Computed values

With PBEsol (partly with r2SCAN force constants) + T-matrix and Boltzmann transport, we obtain for Ga replacing B in cubic BAs (uncharged defects at 1E20/cm3, 300 K, relaxation-time approx.) (remark: the same calculation in r2SCAN missed its lab check) a phonon frequency at 50% thermal conductivity accumulation of 4.3 THz and a phonon mean free path Λ corresponding to a normalized cumulative thermal conductivity of 50% of 240 nm. With r2SCAN ΔSCF on HSE06 geometries, we obtain for a Si atom (bonded to 3 O at 1.61 to 1.64 Å and 1 Si at 2.41 Å; 1.2 Å from the defect's centre; 3.3 Å into the amorphous SiO2 from the interface) at an O vacancy (charge 0; 2.7 Å into the amorphous SiO2 from the interface) in a stack of SiO$_2$/strained-Si$_{0.75}$Ge$_{0.25}$(001) (in-plane lattice constant of Si) (remark: atoms' shifts narrowly missed their lab check; one small model of the interface; the alloy is an ordered stand-in; the frozen core made Si's shifts 12% too large in test molecules; includes this model's interface dipole) a Si 2p XPS chemical shift relative to the average binding energy inside defect-free Si$_{0.75}$Ge$_{0.25}$ of 3.18 eV. With B2GP-PLYP-D3(BJ)//ωB97X-D3(BJ), we obtain for electron-impact ion-pair formation of Pb⁺ and S⁻ from gas-phase PbS (remark: not checked against measurements) a thermochemical onset at 0 K of 8.82 eV. Calculations on the polar dissociation of an isolated InF$_2$ molecule to InF⁺ and F⁻ by electron impact with CCSD(T)//ωB97X-D3(BJ) (remark: not checked against measurements) yield a thermochemical onset at 0 K of 9.23 eV. Calculations on gaseous RhCl3 (10 Pa in a N$_2$ background of 100 Pa) with CCSD(T)//PBE0-D3(BJ) (remark: not checked against measurements; a ground state's spin is unsure) yield a log10 of the fraction of formula units in monomeric form at equilibrium at 100 °C of -7.0, a log10 of the fraction of formula units in monomeric form at equilibrium at 200 °C of -4.1, a log10 of the fraction of formula units in monomeric form at equilibrium at 300 °C of -2.2 and a log10 of the fraction of formula units in monomeric form at equilibrium at 400 °C of -0.9. With r2SCAN+rVV10, we obtain for a top In atom (originally bonded to 6 F) carrying 3 C2H5 (the surface has 3 F fewer) on InF$_3$(01-12) facet (lateral cell area of 1.17 nm²) (remark: a ligand is more a radical than an anion; a state may be metastable; electrons also move or pair; its electronic state is in doubt) a q$_{Bader}$(In) of 1.43 e, a total Bader charge on the ligands of -0.51 e, an outward atomic displacement of In of 2.11 angstrom, a smallest bond length linking the indium atom to the surface of 2.22 angstrom and a number of bonds still linking the In atom to the surface of 2. Calculations on gaseous [Ga(OH)]2 with PBE0-D3(BJ) yield a dipole moment μ of 0.01 D, a HOMO energy level of -5.84 eV, a theoretical HOMO-LUMO energy gap of 5.07 eV, an E$_{ZPVE}$ of 70.4 kJ/mol, a standard-state entropy at 298 K of 331 J/(mol K) and a wavenumber of the strongest IR-active mode in the harmonic approximation of 392 cm^-1. Calculations on a C atom (bonded to H, N and C; one of 2 alike) of intact adsorbed pyridine on fluorinated monoclinic HfO$_2$(-111) surface (18.3 F/nm²) (0.76 nm⁻² coverage) with PBEsol ΔSCF on r2SCAN+rVV10 geometries (remark: its lab check passed, but had no case like this; the surface is metastable, as it has a lower form; a bond of the surface opens) yield a BE(C 1s) relative to E$_{vac}$ of the surface prior to adsorption (single-line experimental calibration) of 292.14 eV.